DFT results

We ran GGA-PBEsol on monoclinic Ag2Sb (No. 15) and found that its mean distance from the Sb site to its 12 nearest neighbours is 3.082 Å.